Simulation summary

Task: estimate the r²SCAN+rVV10 result for one CO2 molecule in amorphous Si4O5N2 (at one cell's bottleneck, in a ring of 8 Si, 3 N and 5 O atoms, centred 1.88 Å from the nearest atom of the undisturbed glass, closest contact C to O 2.39 Å, at the transition state) (remark: a learned potential made the glass; for the intact gas, which may also react with the glass).
Answer: 7th largest harmonic wavenumber of the guest species with the host immobilized 170 cm-1 and 8th largest harmonic wavenumber of the guest species with the host immobilized 160 cm-1

Task: estimate the rev-vdW-DF2//r²SCAN+rVV10 result for the reaction O-H* + MoO2Cl2 → O-MoOCl2(OH)* on amorphous MoO3 with 4.1 OH per nm² (a model of molybdenum's native oxide) (1.46 nm² cell) (remark: r2SCAN+rVV10 missed its lab check on barriers; an approximate top, which may be no true saddle; one patch of a glass that a learned potential made).
Answer: transition-state energy relative to the adsorbed state 0.53 eV and transition-state energy relative to the separated reactants -0.23 eV

Task: estimate the r²SCAN+rVV10//rev-vdW-DF2 result for surface-bound MoOCl₄ on silicon-terminated tetragonal MoSi₂(112) (remark: the same calculation in rev-vdW-DF2 missed its lab check; the surface itself rearranges).
Answer: adsorption energy E_ads (negative = bound) -3.27 eV and formation energy ΔEf with respect to solid molybdenum and gaseous HCl, H₂O and H₂ -3.96 eV

Task: estimate the r²SCAN ΔSCF on HSE06 geometries result for an Al atom (bonded to 4 O at 1.81 to 2.27 Å, 2 C at 2.12 to 2.33 Å and 1 Si at 2.49 Å; 2.3 Å from the defect's centre; 0.8 Å into the amorphous Al2O3 from the interface at the C face (000-1) of 4H-SiC) at a C dangling bond (backed by three Si) (charge -1; 0.9 Å into the 4H-SiC from the interface at the C face (000-1) of 4H-SiC) in a stack of Al₂O₃ on (0001) 4H-SiC (remark: atoms' shifts narrowly missed their lab check; one small model of the interface; the frozen core made Al's shifts 12% off in test molecules).
Answer: ΔEB(Al 2p) relative to the same atom in the defect-free system -0.81 eV

Q: What does r²SCAN+rVV10 give for rutile TiO₂ codoped with 1 Ga_Ti and 1 Ta_Ti per 16 f.u. (lowest arrangement found, stress-free, space group Fmmm) (remark: not checked against measurements)?
A: The maximum oxygen offset with respect to its site in the ideal structure is 0.02 Å.

Task: estimate the r2SCAN meta-GGA result for a Zn atom (neighbours O at 1.98, 2.02, 2.08 and 2.24 Å; nearest metal Zn at 2.96 Å; 1.9 Å from the defect) at an O vacancy (charge +1; the missing O was bonded to 3 Zn; nearest metals Zn at 1.9 Å, Zn at 1.9 Å, Zn at 2.5 Å, Zn at 3.0 Å and Zn at 3.0 Å) in amorphous In-Ga-Zn-O (In:Ga:Zn = 1:1:4) (remark: not checked against measurements; a learned potential made the glass; it may ionize in a larger cell; the isotropic part lacks core polarization; this form is never the stable one in HSE06).
Answer: isotropic ⁶⁷Zn hyperfine coupling constant 163 MHz, ⁶⁷Zn hyperfine coupling Axx (smallest-magnitude principal value) 156 MHz, zinc-67 principal hyperfine parameter A of intermediate magnitude 158 MHz and ⁶⁷Zn hyperfine principal value (largest in magnitude) 174 MHz

Task: estimate the r2SCAN meta-GGA result for an O atom (bonded to 1 In, 1 Ga and 1 Zn; 2.93 Å from the defect) at interstitial H (charge -1; as H on metal; nearest metals Zn at 1.6 Å, Zn at 1.7 Å, In at 2.7 Å, In at 3.4 Å and Ga at 3.6 Å) in amorphous In-Ga-Zn-O (In:Ga:Zn = 5:1:6) (remark: such values missed their lab check; a learned potential made the glass; usually not the lowest form at this charge; includes a lasting rearrangement of the glass).
Answer: C_Q(¹⁷O) 4.40 MHz and EFG tensor asymmetry 0.40

Task: estimate the r²SCAN ΔSCF result for an O atom (neighbours Zn at 1.98 Å (which has 6 O), Zn at 2.00 Å (4 O), In at 2.17 Å (5 O), In at 2.18 Å (6 O)) in a-InGaZnO₄ (cooling rate 270 K/ps) (melt-quench model no. 7, without defects) (remark: not checked against measurements; a learned potential made the glass).
Answer: ΔEB(O 1s) with respect to the pristine-film O average -0.01 eV

Q: What does HISS give for a threefold-coordinated Ga atom with one dangling bond and three N neighbours, near the interface between SiO₂ and the polar faces of Al₀.₂₅Ga₀.₇₅N (0.6 Å into the Al0.25Ga0.75N from interface 1, the metal face, (0001), of Al0.25Ga0.75N against SiO2, total charge 0, reaction: Ga• + HF → Ga-F + H) (remark: one path at one site in one model; the released atom ends up bonded, not free; an end point may not be fully relaxed; the start is hardly a minimum; the path dips below its end; not checked against measurements)?
A: The ΔE = E_final − E_initial is -1.17 eV.

Task: estimate the rev-vdW-DF2//r²SCAN+rVV10 result for MoO2Cl2 adsorbed on a full inhibitor layer of ethanol (bound by EtOH → C2H5O* + ½ H2; 4.7 per nm²), less one molecule per cell, on clean Cu(111) surface (slab cell with a surface area of 1.48 nm²) (remark: not checked against measurements; a better pose may have been missed; the inhibitors move aside, over an unknown barrier).
Answer: adsorption energy for molecular (undissociated) adsorption, negative if favorable -1.25 eV

Q: What does r²SCAN-D4/SMD//B3LYP-D4 with 12 explicit outer waters give for the aqueous equilibrium [TiF2(OH)2(H2O)2] ⇌ [TiF2(OH)3(H2O)]⁻ + H⁺ (remark: the same calculation in ωB97M-V/SMD missed its lab check; the method's mean absolute error on like measurements is 2.6 log units)?
A: The −log Ka at 25 °C is 5.2.

Task: estimate the ωB97M-V//ωB97X-D3(BJ) result for the gas-phase dissociation WCl5(NEtMe)⁺ → WCl5 + NEtMe⁺ (rearranged) (remark: not checked against measurements; the ion is at best metastable).
Answer: dissociation energy (T = 0 K) -1.55 eV

Q: What does scalar-relativistic Hartree-Fock give for an isolated neutral Mo–Sb atom pair (lowest electronic state found, head-on collision, vs. center-of-mass energy) (remark: not checked against measurements)?
A: The closest-approach distance at 1 eV is 2.323 Å, the closest-approach distance at 3 eV is 2.131 Å, the closest-approach distance at 10 eV is 1.853 Å, the closest-approach distance at 30 eV is 1.563 Å, the closest-approach distance at 100 eV is 1.243 Å and the closest-approach distance at 300 eV is 0.959 Å.

Task: estimate the r²SCAN+rVV10 result for wurtzite-type GaN (fully relaxed cell).
Answer: average Bader charge per Ga atom 1.67 e and average Bader charge per N atom -1.67 e

Task: estimate the ωB97X-D3(BJ) result for gaseous Ni(CO)2(PF3)⁻ (doublet, anion of: dicarbonyl(trifluorophosphine)nickel).
Answer: zero-point energy 0.696 eV

Q: What does r²SCAN-D4//ωB97X-D3(BJ) give for the gas-phase ion-pair formation e⁻ + Cu(hfac)(vtms) → Cu(hfac)⁻ + SiMe3(vinyl)⁺ + e⁻ (hfac: hexafluoroacetylacetonato, vtms: vinyltrimethylsilane) (remark: not checked against measurements)?
A: The reaction threshold energy from thermochemistry at 0 K is 9.30 eV.

Task: estimate the ωB97X-D3(BJ) result for gaseous Rh(CO)(CNMe) (name: carbonyl(methyl isocyanide)rhodium).
Answer: zero-point energy 1.499 eV

Task: estimate the rev-vdW-DF2 on r²SCAN+rVV10 geometries result for one Ag atom on free-standing graphene with a six-atom hole (one ring) whose 6 rim atoms are replaced by O (remark: the same calculation in r2SCAN+rVV10 missed its lab check).
Answer: depth of the deepest binding site below the free-atom energy (positive if bound) 0.20 eV, saddle-point energy for passing through, measured from the free-atom limit -0.03 eV, energy of the lowest-energy site referenced to the adatom on the pristine sheet -0.04 eV and energy of the penetration transition state referenced to the adatom on the pristine sheet 0.13 eV

Q: What does rev-vdW-DF2 give for the transition state for H diffusion into Si-terminated PtSi(011) (axes b < a < c, 1.3 H atoms/nm², between its most stable site on the surface and that up to 2.37 Å deep)?
A: The lower of the two H vibrational frequencies perpendicular to the path (host atoms fixed) is 379 cm-1 and the ν⊥(H) (higher of two modes perpendicular to the path, fixed host) is 1129 cm-1.

Task: estimate the r²SCAN+rVV10 result for an inhibitor layer of butanethiol (bound by BuSH → C4H9S* + H*) on bare Si-Co-Si-terminated CoSi₂(111) surface (slab cell with a surface area of 1.10 nm²) (remark: this method missed its lab check on layers' densities and losses).
Answer: reaction energy per added molecule from 0 to 0.9 per nm² -2.46 eV, reaction energy per added molecule from 0.9 to 1.8 per nm² -2.39 eV, reaction energy per added molecule from 1.8 to 2.7 per nm² -2.32 eV, reaction energy per added molecule from 2.7 to 3.6 per nm² -1.83 eV and reaction energy per added molecule from 3.6 to 4.6 per nm² -1.25 eV

Q: What does r2SCAN meta-GGA give for an O atom (bonded to 2 In, 1 Ga and 1 Zn; 2.93 Å from the defect) at an O vacancy (charge 0; the missing O was bonded to 1 In, 1 Ga and 1 Zn; nearest metals Ga at 1.6 Å, Zn at 1.8 Å, In at 2.0 Å, Zn at 3.4 Å and Ga at 3.5 Å) in amorphous In-Ga-Zn-O (In:Ga:Zn = 1:2:1) (remark: such values missed their lab check; a learned potential made the glass)?
A: The C_Q(¹⁷O) is -2.60 MHz and the EFG tensor asymmetry is 0.67.

Task: estimate the ωB97M-V//ωB97X-D3(BJ) result for gaseous HfH3(SH) (name: trihydrido(sulfanyl)hafnium).
Answer: Hf(5d) character of the attached electron's orbital at the anion's equilibrium geometry 85 %, H(1s) character of the attached electron's orbital at the anion's equilibrium geometry 4 %, proportion of the additional electron's orbital in the relaxed negative ion not described by the free atoms' occupied shells 6 % and root-mean-square (RMS) radius of the orbital occupied by the extra electron in the geometry-optimized anion 1.7 Å

Q: What does r²SCAN on HSE06 geometries give for B on Al's site in wurtzite AlN (P63mc) (charge +1, spin 1/2, about Cs symmetry, nucleus: N with 4 Al at 1.88 to 1.91 Å, 2.91 Å from the atom with the most spin, mean of 2 alike) (remark: in a test radical the isotropic part was over 25% off the all-electron value)?
A: The ¹⁴N isotropic hyperfine coupling constant is 4.35 MHz and the b(¹⁴N) in A∥ = a + 2b is 2.56 MHz.

Task: estimate the CCSD(T)//ωB97X-D3(BJ) result for gaseous Ru(OMe)2 (name: dimethoxoruthenium) (remark: not checked against measurements; spin-contaminated).
Answer: VIE 8.35 eV